Within r²SCAN+rVV10, a C atom (bonded to 2 H and 2 C; one of 2 alike) of intact adsorbed butanal on Mo(110) surface with a 1/2 ML (2×1) oxygen overlayer in threefold sites (θ = 0.89 nm⁻²) is found to have a bond length C-H of 1.10 Å, a shortest bond length C-C of 1.52 Å, a longest bond length C-C of 1.53 Å and a height above the adsorbate-free surface's top heavy atom of 2.5 Å.